{"compound": "amorphous Ga-Zn-O with Ga:Zn = 2:1", "system": "Ga atom (bonded to 4 O; 3.28 Å from the defect) at interstitial H (charge -1; as H on metal; nearest metals Zn at 1.7 Å, Zn at 1.7 Å, Ga at 2.5 Å, Ga at 3.1 Å and Ga at 3.3 Å)", "method": "r2SCAN", "remark": "such values missed their lab check; a learned potential made the glass; usually not the lowest form at this charge; includes a lasting rearrangement of the glass", "NQCC C_Q for Ga-71 [MHz]": 5.4, "electric-field-gradient (EFG) asymmetry η": 0.87}
{"compound": "GaN(10-10), with one F on each top Ga and one H on each top N", "system": "reacted Hf(NMe2)4 (turned into C8H25HfN4 (with H from the slab, on F)), coverage 1.01 per nm²", "method": "r2SCAN on r2SCAN+rVV10 geometries", "remark": "other products may be lower", "change in the vacuum energy level from the adsorbate-free to the adsorbate-covered surface [eV]": -1.46}
{"compound": "slab model of the orthorhombic Pca21 Hf0.5Zr0.5O2 (001) surface (free-standing, 6 cation layers)", "system": "polar axis c, Hf and Zr in alternate planes, with 1 × (3 O replaced by 2 N) on each face per 26 Å² cell, faces named by its polarization as cut", "method": "r2SCAN+rVV10", "remark": "not checked against measurements; the film left that phase as it relaxed, and what it became depends on the search", "bulk-referenced out-of-plane strain between cation planes 1 and 2 (labeled from the face with positive bound polarization charge) [%]": -3.9, "bulk-referenced out-of-plane strain between cation planes 2 and 3 (labeled from the face with positive bound polarization charge) [%]": 2.9, "bulk-referenced out-of-plane strain between cation planes 3 and 4 (labeled from the face with positive bound polarization charge) [%]": 3.7, "bulk-referenced out-of-plane strain between cation planes 4 and 5 (labeled from the face with positive bound polarization charge) [%]": 2.6}
{"compound": "I-covered Rh(111) at a coverage of 12.1 I atoms/nm², starting from the clean surface", "system": "0.75 nm² cell", "method": "r2SCAN+rVV10", "remark": "a rebuilt layer, which a real surface needn't reach; r2SCAN+rVV10's magnetism here may be an artefact", "N_broken (back bonds, per cell)": 9}
{"compound": "m-hafnia", "system": "N–Zr defect pair (N_O–Zr_Hf), charge 0, spin 1/2, on the O site with 3 Hf at a mean 2.08 Å, about C1 symmetry, nucleus: O with 3 Hf at 2.05 to 2.13 Å, 2.79 Å from the atom with the most spin", "method": "PBEsol on HSE06 geometries", "remark": "this charge is never the stable one", "isotropic ¹⁷O HFCC [MHz]": -5.74, "uniaxial hyperfine constant b of the oxygen-17 nucleus (A∥ = a + 2b) [MHz]": -6.57, "integrated spin magnetization in the atom's Voronoi volume [electrons]": 0.042}
{"compound": "β-Si3N4", "space_group": "P63/m", "system": "Hf on Si's site next to Si on N's site, charge +3, on the N site with 3 Si at 1.73 to 1.74 Å, atom: N with 4 Si at 1.85 to 1.87 Å, 4.5 Å from the defect", "method": "HSE06 ΔSCF on r2SCAN geometries", "remark": "such values missed their lab check", "N 1s BE shift referenced to the same crystallographic site in the pristine host [eV]": 2.96, "N 1s core-level binding energy shift relative to the average over N sites in the perfect crystal [eV]": 3.06}
{"compound": "sapphire (aluminum oxide)", "system": "Zn–Zn defect pair (Zn_Al–Zn_Al), charge -1, spin 1/2, about C1 symmetry, nucleus: Al with 6 O at 1.86 to 1.97 Å, 1.86 Å from the atom with the most spin", "method": "HSE06", "remark": "HSE06, which gave the structure, may spread the hole too far; the isotropic part lacks core polarization", "aluminum-27 A-tensor principal value closest to zero [MHz]": -11.6, "principal ²⁷Al hyperfine coupling of second-largest magnitude [MHz]": -13.6, "largest-magnitude principal value of the ²⁷Al hyperfine tensor [MHz]": -13.8}
{"compound": "a-InGaZnO4 slab with a surface OH concentration of 6.9 per nm²", "system": "reaction O-H* + InCl3 → O-InCl2* + HCl (first ligand exchange), 1.16 nm² cell", "method": "rev-vdW-DF2//r2SCAN+rVV10", "remark": "not checked against measurements; a more strongly bound state lies off this path; one patch of a glass that a learned potential made; the gas binds more strongly elsewhere, from where a barrier would be higher", "energy of adsorption of the unreacted species (exothermic taken as negative) [eV]": -1.98}
{"compound": "polar orthorhombic (Pca21) ZrO2 with Mg on 6.25% of the cation sites and compensating vacancies on 3.12% of the O sites", "system": "clamped to the polar phase's (001) plane at +2% biaxial strain, in its own lowest orientation, one quasi-random Zr30Mg2O62 cell", "method": "r2SCAN", "remark": "not checked against measurements", "min(a_pc, b_pc, c_pc) [angstrom]": 5.025, "b_pc (a_pc ≤ b_pc ≤ c_pc) [angstrom]": 5.179, "largest of the three pseudocubic cell lengths [angstrom]": 5.362}
{"compound": "Cu(111) (clean surface)", "system": "C atom (bonded to 3 H and C; one of 2 alike) of intact adsorbed Et2S, coverage 1.14 per nm²", "method": "PBEsol ΔSCF on r2SCAN+rVV10 geometries", "remark": "not checked against measurements; the hole is probably overscreened in this small cell", "core-level C 1s binding-energy shift (relative to C bonded to 3 H and C in gaseous Et2S, after adding the adsorbate-free surface's work function) [eV]": -0.43}
{"compound": "Si(110), with one H on each top Si atom", "system": "etch step Br2(g) → Br (held as an anion, near the surface but with no covalent bond to it) + Br (on the site's own Si and its neighbour Si), with the surface's Si-Si (the named bond) parted (the first reaction of Br2 near the Si-Si chain bond of (*Si)(*SiH)SiBr2; once the site has reacted with 1 HBr), 1.25 nm² cell", "method": "transition-state theory on RPBE//r2SCAN+rVV10", "remark": "r2SCAN+rVV10 missed its lab check on barriers; another bond may react more easily", "log₁₀[r(1 Torr, 25 °C)/s⁻¹] for reaction from the gas phase (r per free site)": -11.8, "log₁₀[r(1 Torr, 250 °C)/s⁻¹] for reaction from the gas phase (r per free site)": -5.8, "log₁₀[r(1 Torr, 600 °C)/s⁻¹] for reaction from the gas phase (r per free site)": -2.5}
{"compound": "trigonal yttrium oxyfluoride", "system": "Y-site Er (Er_Y)", "method": "DD-RSH-CAM", "remark": "a charge may not be stable; the carriers may be the host's own; the host's gap may be too wide; 4f levels left out", "ε(-/2-) − E_v [eV]": 7.66, "E_c − ε(-/2-) [eV]": 0.86}
{"compound": "conversion of adsorbed Mo((CH3)3CN)2(N(CH3)2)2 into Mo((CH3)3CN)2(CH3NCH2)(N(CH3)2) and an H atom, both adsorbed, on molybdenum (321) precovered by 16.2 B atoms per square nanometre", "system": "1.67 nm² cell", "method": "rev-vdW-DF2", "remark": "this method missed its lab check on clean surfaces' barriers; the barrier may be far too high, as the path may not begin at the reactant's lowest pose; only an estimate, as no saddle converged; the clean surface's value is doubtful", "transition-state destabilization relative to the clean surface, both energies referenced to the gas (positive = less stable) [eV]": 1.49}
{"compound": "N on Si's site with added H near the interface of nitrided SiO2 on 4H-SiC(11-20)", "system": "2.3 Å into the 4H-SiC from interface 1", "method": "HSE06", "remark": "one site in one model; the passivant doesn't stay bonded at the defect; its depth differs with its charge", "total spin magnetisation in charge state +1 [Bohr magnetons]": 1, "Hirshfeld spin on the main spin-bearing atom, C, q = +1 [Bohr magnetons]": 0.53}
{"compound": "3C-silicon carbide", "space_group": "F-43m", "system": "Si-site B (B_Si), net spin 1 μB at charge 0 and 0 μB at charge -1", "method": "HSE06", "remark": "from an extrapolated curve; such barriers missed their lab check, and real ones can be far lower", "E_b (Marcus), electron capture, q = 0 [eV]": 0.23, "classical hole capture barrier at charge -1 from the configuration coordinate diagram [eV]": 0.04, "Marcus barrier for valence-band hole capture by the -1 charge state [eV]": 0.07}
{"compound": "wurtzite AlN co-doped with Be (25% of cation sites) and Sn (25% of cation sites)", "system": "stress-free, one quasi-random Al24Be12Sn12N48 cell, lowest unconstrained path found for polarization reversal in 48 formula units", "method": "PBEsol", "remark": "not checked against measurements", "switching barrier E_b [meV per formula unit]": 72.2}
{"compound": "bare TiO2-terminated tetragonal SrTiO3(001) after adsorption of 5.0 HF per nm²", "system": "1.21 nm² cell", "method": "HSE06//r2SCAN+rVV10", "remark": "a rebuilt layer, which a real surface needn't reach", "E_VBM − E_vac for the upper half of the slab [eV]": -7.49, "lowest empty level of the top half of the slab, measured from vacuum [eV]": -3.92}
{"compound": "low-cristobalite SiO2(101) (single-silanol coverage: 4.9 nm⁻²)", "system": "band of the O-H stretch of OH bonded to Si (the higher in wavenumber of 2 such; one mode per cell) at the reacting site after the step O-SiMe3* + Al2Me6 → O-Al2Me5* + SiMe4 (earlier: SiMe3(NMe2) binds at O-H and loses NMe2 as HNMe2), 1.6 nm² cell", "method": "PBEsol", "remark": "not checked against measurements; the product may have lower forms", "IR intensity per cell from the dynamic dipole normal to the surface [km/mol]": 31}
{"compound": "Al3O3N glass", "system": "one Kr atom, at one cell's bottleneck, centred 2 Å from the nearest atom of the undisturbed glass, closest contact Kr to Al 2.44 Å", "method": "r2SCAN on r2SCAN+rVV10 geometries", "remark": "not checked against measurements; a learned potential made the glass; bonds of the glass change; what the saddle joins is unconfirmed; the top is approximate, as no saddle converged", "overall permeation barrier along the optimal minimum-energy path (MEP) through the glass, referenced to the isolated gas species [eV]": 6.39, "diffusion activation energy E_D (maximum along the most favourable pathway through the glass, measured from the most stable site) [eV]": 3.79}
{"compound": "bare NiSi(010), in the setting Pnma, whose b is the shortest axis", "system": "N atom (bonded to C and W, and to Si of the surface) of intact adsorbed W(NtBu)2(NMe2)2, coverage 0.44 per nm²", "method": "PBEsol ΔSCF on r2SCAN+rVV10 geometries", "remark": "its lab check passed, but had no case like this; the thin slab distorts; the surface is metastable, as it has a lower form; partly dissociated, with a bond stretched by over 18%", "N 1s binding energy (referenced to the Fermi level, calibrated to one measured line) [eV]": 397.64}
{"compound": "GaAl7N8", "space_group": "Cm", "system": "Bi on Al's site, an ordered alloy, on the 4b site with 4 N neighbours at a mean 1.89 Å", "method": "DD-RSH-CAM", "minimum Bi–N interatomic distance in charge state -1 [angstrom]": 2.23, "off-centre displacement of the Bi atom at charge -1 [angstrom]": 0.29, "minimum Bi–N interatomic distance in charge state -2 [angstrom]": 2.26, "off-centre displacement of the Bi atom at charge -2 [angstrom]": 0.40}
{"compound": "subsurface interstitial O under the Si/Ti-terminated C54-TiSi2(131) surface", "system": "axes a < b < c, 1.4 O atoms/nm², most stable site 2.15 to 4.3 Å deep", "method": "rev-vdW-DF2", "remark": "this method missed its lab check on pure metals", "O absorption energy relative to H2O(g) − H2(g) (negative if exothermic) [eV]": 0.75, "E − E(O on surface) [eV]": 2.69}
{"compound": "Si27C18O45H54 model of porous organosilicate glass (SiCOH) with two methyls for every three silicon atoms", "system": "reaction Si-O + CH3OH → Si-OCH3 + H-O of one molecule with one Si-O bond, at one 1.62 Å bond picked as typical, with the attacked Si bonded to 3 O and 1 C, and the leaving O to 2 Si at an angle of 139° to the bond, in the product", "method": "r2SCAN+rVV10", "remark": "the glass is a bond-switching model", "Bader atomic charge Q of the attacked silicon centre [e]": 3.14, "AIM charge on the departing oxygen atom [e]": -1.45, "QTAIM charge of the molecule's O atom [e]": -1.38, "Bader charge on the transferred H atom [e]": 0.63}
{"compound": "surface step (CH3)2NNH2* → N(CH3)2* + NH2* on Ir (111) precovered by 1.9 (EtCp) per nm²", "system": "1.61 nm² cell", "method": "harmonic transition-state theory on rev-vdW-DF2", "remark": "this method missed its lab check on clean surfaces' barriers; may be too fast, as any rise to the separated fragments isn't counted", "decadic logarithm of the forward rate coefficient in s⁻¹ at 200 °C": 10.7, "decadic logarithm of the forward rate coefficient in s⁻¹ at 300 °C": 11.0, "decadic logarithm of the forward rate coefficient in s⁻¹ at 400 °C": 11.2}